Calculations on Au substituting for Ni in ZrNi4In [F-43m] (1 in 16) with DFT (LDA) (remark: doubtful: it includes the strain energy of another functional's geometry) yield a ΔE_sub of 0.53 eV. Calculations on Ga3Al2B3P8 [P222] with HISS+SOC yield a theoretical largest eigenvalue gap in the neighborhood of the Fermi level of 1.907 eV and a theoretical electronic gap between occupied and empty levels of 1.907 eV. With DFT (r2SCAN), we obtain for Co on the Ni site in NiTa3 [Pm-3n] (site fraction 1/8) a ΔE_sub of 0.09 eV. With hybrid DFT (HSE06), we obtain for the (11-20) surface of In3Al2P3Sb2 [R3m] (6.3 Å film) (remark: doubtful: it includes the strain energy of another functional's geometry) a surface energy σ of 0.58 J/m². Calculations on CuNiF6 [R-3] with r2SCAN+rVV10 (remark: doubtful) yield a density of states N(E) averaged over approximately E_F ± 0.2 eV of 0.318 states/eV per atom, a near-E_F spin polarization of -100 % and a highest spin magnetic moment among all atomic sites of 1.054 μ_B. Calculations on the Ir4FeRu4(101) surface [I4/mmm] (slab thickness = 13.6 Å) with DFT (PBEsol) yield a net magnetization of 0.19 μB per atom. With PET-OMAD-S (machine-learned potential), we obtain for Pd5Se4 [P21/c] (remark: without LO-TO splitting) a highest-frequency Γ mode without LO–TO splitting of 243 cm^-1. With r2SCAN+D3(BJ)-ATM, we obtain for a neutral Li interstitial in Cs3H2F [P-3m1] (cell size N_atoms = 24) (remark: doubtful: the moment doesn't fit the electron count, so bands are partly filled on this k-mesh) a net μ_spin per cell of 0.775 μ_B and a highest spin magnetic moment among all atomic sites of 0.031 μ_B. Calculations on Hg on the In site in Ga2InY5 [Fmmm] (site fraction 1/4) with DFT (r2SCAN) yield a density of states N(E) averaged over approximately E_F ± 0.4 eV of 0.836 states/eV per atom. With DFT (r2SCAN), we obtain for GaAlLi2SeTe3 [P1] an electron effective mass of 0.56 mₑ. Calculations on Br on the O site (next to 4 La) in Sn2La2O7 [Fd-3m] (site fraction 1/28) with SevenNet-l3i5+D3(BJ) (machine-learned potential) yield a ΔE_sub of 6.52 eV. With PBE0-1/3, we obtain for MoW3S6Te2 [P3m1] a theoretical largest eigenvalue gap in the neighborhood of the Fermi level of 1.067 eV and a theoretical electronic gap between occupied and empty levels of 1.067 eV. With DFT (r2SCAN), we obtain for AlHf4P [P4/mcc] a density of states N(E) averaged over approximately E_F ± 0.4 eV of 0.543 states/eV per atom. With hybrid DFT (HSE06), we obtain for a neutral missing C atom (next to 3 Nb and 1 Si) in Ti2NbSi2C5 [P3m1] (pure-element reservoirs, 30-atom supercell) (remark: doubtful: it includes the strain energy of another functional's geometry) an energy of formation of 0.95 eV. With rev-vdW-DF2, we obtain for 2H-WTe2 a volume per atom of 25.5 A^3/atom. Calculations on S on the As site in Cs2GeAs2 [Ibam] (site fraction 1/12) with DFT (PBEsol) yield a ΔE_sub of -0.48 eV. Calculations on Al2GaCa [Pnma] with r2SCAN+rVV10 (remark: doubtful: it includes the strain energy of another functional's geometry) yield an E_f of -0.36 eV/atom. With DFT (PBEsol), we obtain for the Cs2PoI6(111) surface [Fm-3m] (slab thickness = 20.3 Å) an electron affinity (EA) of 4.27 eV. With DFT (r2SCAN), we obtain for HfTaMnAu9 [I4/mmm] a volume per atom of 17.8 A^3/atom. Calculations on HfTi6CN6 [R3m] with DFT (PBEsol) yield a bulk modulus of 289 GPa. With rVV10, we obtain for MoNbS3Se [Cm] a net magnetization of 0.04 μB per atom. Calculations on the WZnO4(010) surface [P21/c] (slab thickness = 4.7 Å) with DFT (PBEsol) yield a surface energy σ of 0.41 J/m². Calculations on a neutral Ta vacancy (15-fold site) in Ta4Al3 [P6/mmm] (28-atom cell) with DFT (r2SCAN) yield a mean outward displacement of first-shell atoms from the defect site of 0.004 Å and a largest displacement of a host atom of 0.072 Å. Calculations on Zr substituting for Ga in Ga2Se2Te [I41md] (1 in 12) with DFT (r2SCAN) yield an a-axis length of 7.384 Å, a cell length c of 10.97 Å, an average distance from the dopant site to its 4 nearest neighbors of 2.647 Å and a ΔV_atom/V_atom of 2.605 %. With MACE-MPA-0 (machine-learned potential), we obtain for the (100) surface of LaRuCoB2 [I-4m2] (5.6 Å film) a surface energy σ of 1.85 J/m². Calculations on In on the Zr site in ZrRb2Cl4Br2 [C2/m] (site fraction 1/4) with MS-B86bl (remark: doubtful) yield a net μ_spin per cell of 0.998 μ_B. Calculations on Sn substituting for Ga in Sr2GaAl7 [P-4m2] (1 in 4) with DFT (r2SCAN) yield a density of states N(E) averaged over approximately E_F ± 0.4 eV of 0.240 states/eV per atom. Calculations on PdPt4Ru [P4/mmm] with r2SCAN+D3(BJ) yield a density of states N(E) averaged over approximately E_F ± 0.2 eV of 1.302 states/eV per atom. Calculations on SnAl5W2Hf4 [P2/m] (pair in the far arrangement) with hybrid DFT (HSE06) yield a density of states N(E) averaged over approximately E_F ± 0.4 eV of 0.424 states/eV per atom. With r2SCAN+D3(BJ), we obtain for an atomically thin sheet of NbSiSe [P4/nmm] (1 layer thick) an average nearest-neighbour interatomic distance of 2.584 Å, a distance between the outermost atomic planes of 6.455 Å and an a-axis length of 3.416 Å. Calculations on a neutral Rh-on-Mn antisite in MnRh5Cu2 [I4/mmm] (32-atom cell) with DFT (LDA) yield a density of states N(E) averaged over approximately E_F ± 0.4 eV of 1.156 states/eV per atom, a near-E_F spin polarization of 15.17 %, a net μ_spin per cell of 6.061 μ_B and a highest spin magnetic moment among all atomic sites of 2.572 μ_B. Calculations on the wolframite-type MoZnO4(110) surface (slab thickness = 10.8 Å) with DFT (PBEsol) yield an electron affinity (EA) of 5.81 eV.